DD-r²SCAN gives a pair made of a missing oxygen atom and carbon replacing silicon in alpha-quartz SiO2 (total spin moment of 0 μB in the -2 charge state and 1 μB in the -3 charge state, with a metastable structure in the -2 charge state) (remark: it has rearranged away from the named sites; an unsure charge correction; one vibration describes it poorly; from an extrapolated curve; such barriers missed their lab check, and real ones can be far lower) a Marcus capture barrier (electron capture at charge -2) of 0.37 eV.

RPBE + harmonic transition-state theory on rescaled r²SCAN geometries and vibrations gives interstitial boron diffusion in MoSi2 (space group #139) (fastest direction: [001]) (remark: not checked against measurements; most of the impurity would be trapped at vacancies, so a measured diffusivity would be lower) a log10 of the diffusivity in m²/s (100 °C) of -33.3, a log10 of the diffusivity in m²/s (400 °C) of -21.1, a log10 of the diffusivity in m²/s (800 °C) of -15.5, an activation energy of diffusion (Arrhenius slope at 400 °C) of 2.03 eV and a log10 of the diffusion prefactor D0 in m²/s (400 °C) of -6.0.

ωB97M-V/SMD//B3LYP-D4 gives TS1 for Si–O cleavage by H3PO4 in the SiO2 cluster model Si(OH)3-OSiH3 in aqueous solution (6 further explicit waters, etchant at 1 mol/L, associative path; at this point: Si-O forms) a Si-O Wiberg bond order (bond to the leaving group) of 0.64, an intrinsic atomic orbital charge on the central Si of 1.89 e, an intrinsic atomic orbital charge on the leaving O of -1.03 e and a Si-O Wiberg bond order (forming bond) of 0.25.

r²SCAN+rVV10 gives the band of the wag of SiH2 bonded to two Ge (one mode per cell) at the reacting site after the step SiH2(g) → SiH2* (at neighbouring atoms of two dimers in one row (bare Ge and bare Ge)) on clean 2×1-reconstructed Si(001) surface (in-plane cell area of 2.4 nm²) (remark: not checked against measurements; the product may have lower forms) an infrared intensity (per cell, field normal to the surface) of 0.1 km/mol.

HSE06 on r²SCAN+rVV10 geometries predicts that HfO2 in the polar orthorhombic Pca2_1 structure with Se substituted on 3.12% of the anion sites (uniform P → −P switching, O through the cation planes via Pbcm, unstressed Hf32O62Se2 cell) (remark: not checked against measurements) has a switching barrier of 125.6 meV per formula unit.

PBE0-D3(BJ) on r²SCAN+rVV10 geometries gives the reaction Sn-O + H2 → Sn-H + H-O of one molecule with one Sn-O bond in non-crystalline ZnSnO3 (at a representative 2 Å Sn–O bond, with the attacked Sn coordinated by 5 O, and the leaving O by 2 Sn and 1 Zn at 126° and 132° to that bond) (remark: the same calculation in r2SCAN+rVV10 missed its lab check on reaction energies; a learned potential made the glass; the search is unsure in glasses with a metal; reducing the cations instead may be far more favourable; the attacked bond doesn't fully break) a reaction energy (from the free gas and the empty glass, negative if favourable) of 0.90 eV.

r²SCAN predicts that an In atom (bonded to 6 O; 3.04 Å from the defect) at interstitial H (charge +1; as a hydroxyl; nearest metals Ga at 2.3 Å, Ga at 2.6 Å, In at 2.7 Å, Ga at 2.8 Å and In at 3.0 Å) in amorphous In-Ga-Zn oxide (In:Ga:Zn = 1:2:1) (remark: such values missed their lab check, which had only other elements; a learned potential made the glass) has a quadrupole coupling C_Q of ¹¹⁵In of -178 MHz and a field-gradient asymmetry η of 0.28.

r²SCAN predicts that a pair made of a missing silicon atom and a carbon antisite on the silicon site in 4H-SiC (4H polytype, charge -2, Cs symmetry, local vibrational mode: the highest of 4 found about its light atoms, mostly of atoms other than the defect's C, in a phonon gap) (remark: the ground state's spin is unsure; further local modes may be missing) has a share of the mode's kinetic energy (on a C 1.67 Å from the defect's C) of 0.22, a share of the mode's kinetic energy (on a nearby C, the higher in share of 2 such) of 0.22, a share of the mode's kinetic energy (on a nearby C, the lower in share of 2 such) of 0.11, a share of the mode's kinetic energy (on a C 1.69 Å from the defect's C) of 0.05, a share of the mode's kinetic energy (on the defect's C) of 0.03 and a share of the mode's kinetic energy (on a C 1.71 Å from the defect's C) of 0.02.

RPBE on r²SCAN geometries predicts that dissolved Mn in IrSi (space group Pnma) (rich limits set by the pure elements or spontaneous vacancies, ignoring other compounds) (remark: not checked against measurements) has an equilibrium activation energy of diffusion as an interstitial, from its most stable site (Ir-rich) of 2.53 eV and an equilibrium activation energy of diffusion as an interstitial, from its most stable site (Si-rich) of 3.86 eV.

r²SCAN with HSE06 band edges gives bromine replacing oxygen in MgAl2O4 spinel (space group #227) (remark: the carriers may be the host's own; a charge may not be stable; a further charge may be stable; this method missed its lab check) a highest stable charge of 2 e.

r²SCAN+rVV10//rev-vdW-DF2 predicts that the reaction Cu(Me-amd)* → Cu(CH3NC(CH3)NCH2)* + H* on Al-terminated θ-CuAl2(001) precovered with 2.2 Me-amd per nm² (1.83 nm² cell, Me-amd: N,N'-dimethylacetamidinate) (remark: the same calculation in rev-vdW-DF2 missed its lab check on clean surfaces' barriers; the surface itself rearranges; it may split as it lands; the layer has a lower arrangement that the search missed; the layer rearranges into a higher form than its reference, and a lower one may exist) has an activation barrier from the adsorbed reactant of 2.10 eV.

r²SCAN gives a pair made of silicon replacing gallium and magnesium replacing gallium in hexagonal GaN (charge 0, C1 symmetry, local vibrational mode: the 7th highest of 9, in a phonon gap) (remark: its lab check passed, but had no case like this) an isotope shift of the harmonic wavenumber (³⁰Si in place of ²⁸Si at the defect's Si) of -4.4 cm-1 and an isotope shift of the harmonic wavenumber (²⁶Mg in place of ²⁴Mg at a nearby Mg) of -3.1 cm-1.

r²SCAN gives a Zn atom (bonded to 4 O; 3.31 Å from the defect) at interstitial H (charge -1; as a hydroxyl; nearest metals Zn at 2.4 Å, Zn at 2.4 Å, Zn at 2.5 Å, Ga at 2.6 Å and Zn at 2.8 Å) in amorphous Ga-Zn mixed oxide with a molar Ga-to-Zn ratio of 1:5 (remark: such values missed their lab check; a learned potential made the glass; metals trap two of the electrons, and in HSE06 such forms are almost never as stable as charge +1) a quadrupole coupling C_Q of ⁶⁷Zn of 18.4 MHz and a field-gradient asymmetry η of 0.11.

PBEsol on rescaled r²SCAN geometries gives the bound B–vacancy pair, with the vacancy on the Al site, in Ti2AlN (space group #194) (remark: not checked against measurements) a log10 of the vacancies per host atom needed to trap half of the B (100 °C) of -28.8, a log10 of the vacancies per host atom needed to trap half of the B (400 °C) of -16.8 and a log10 of the vacancies per host atom needed to trap half of the B (800 °C) of -11.3.

r²SCAN gives Zn at the Σ7 (0001) twist grain boundary in hcp Ru (substituting for Ru 1.1 Å from the boundary plane, one solute atom per 1.33 nm²) (remark: this method missed its lab check) a segregation energy from a substitutional site in bulk Ru (negative if bound) of -0.56 eV.

r²SCAN+rVV10 with HSE06 band edges gives manganese replacing bismuth in rhombohedral Bi2Te3 (Δμ_i = 0 for all elements, relative to the elemental phases) (remark: not checked against measurements) a formation energy with Fermi level in mid gap of -0.32 eV and a most stable charge with Fermi level in mid gap of -1 e.